DFT results

When a Si atom (bonded to 2 H at 1.48 to 1.49 Å, 1 O at 1.64 Å and 1 Ge at 2.38 Å; bonded to the added H; 0.2 Å into the amorphous SiO2 from the Si0.75Ge0.25/SiO2 interface at the channel's lower face) at interstitial H (charge 0; spin moment 1 μB; 1.4 Å into the amorphous SiO2 from the Si0.75Ge0.25/SiO2 interface at the channel's lower face) in a stack of HfO2/SiO2 bilayer on (001)-oriented Si0.75Ge0.25 epitaxially strained to the Si lattice is calculated with PBEsol ΔSCF on HSE06 geometries (remark: atoms' shifts narrowly missed their lab check; one small model of the interface; the alloy is an ordered stand-in; the frozen core made Si's shifts 12% too large in test molecules; includes this model's interface dipole), the initial-state contribution to the Si 2p core-level shift relative to the mean line position inside defect-free Si0.75Ge0.25 is 0.25 eV and the final-state contribution to the Si 2p binding-energy shift relative to the mean line inside defect-free Si0.75Ge0.25 is 0.76 eV.